| formula | symmetry | system | method | remark | formation energy E_f [eV] |
|---|---|---|---|---|---|
| CuGaSe4Sn | I-4 | neutral Ga-on-Sn antisite (GaSn), 35-atom supercell, elemental reference states | DFT (PBEsol) | - | -0.25 |
| Ag4Sr | I4/mmm | neutral Ag vacancy defect (VAg) (8-fold site), 25-atom supercell, Ag-rich conditions | hybrid DFT (HSE06) | doubtful: it includes the strain energy of another functional's geometry | -0.05 |
| In8P5Sb3 | Pm | neutral P-on-Sb antisite (PSb) (site 2 of 3), 32-atom supercell, elemental reference states | SevenNet-l3i5 (machine-learned potential) | - | -0.30 |
| Cu3RuZn4 | P4/mmm | neutral Ru-on-Zn antisite (RuZn), 32-atom supercell, elemental reference states | DFT (r2SCAN) | - | 1.02 |
| Mg3SnZn2 | P4/mmm | neutral Mg-on-Sn antisite (MgSn), 54-atom supercell, elemental reference states | vdW-DF3-opt1 | doubtful: it includes the strain energy of another functional's geometry | 0.24 |
| BGaP2 | Pmc21 | neutral B vacancy defect (VB), 32-atom supercell, elemental reference states | DFT (LDA) | doubtful: it includes the strain energy of another functional's geometry | 2.72 |
| GaNV3 | Cmcm | neutral Ga-on-vanadium antisite (Ga_V) (site 2 of 2), 30-atom supercell, elemental reference states | rev-vdW-DF2 | doubtful: it includes the strain energy of another functional's geometry | 2.19 |
| Mo3S4Te4W | P-6m2 | neutral S-on-Te antisite (STe) (site 2 of 2), 48-atom supercell, elemental reference states | hybrid DFT (HSE06) | doubtful: it includes the strain energy of another functional's geometry | -1.24 |
| Nb2PtSi2 | P4/mbm | neutral Nb vacancy defect (VNb), 30-atom supercell, elemental reference states | PET-MAD-S 1.6 (machine-learned potential) | - | 1.62 |
| silver(II) sulfate (AgSO4) | P-1 | neutral native O interstitial (O_i), 36-atom supercell, elemental reference states | DFT (r2SCAN) | - | 1.57 |
| AsGa3In2P4 | Cm | neutral Ga vacancy defect (VGa) (site 2 of 3), 30-atom supercell, elemental reference states | r²SCAN+rVV10+SOC | doubtful: it includes the strain energy of another functional's geometry | 4.67 |
| GeInLa2 | Amm2 | neutral In-on-La antisite (InLa) (next to 3 Ge and 4 In), 28-atom supercell, elemental reference states | r²SCAN+SOC | doubtful: it includes the strain energy of another functional's geometry | 1.30 |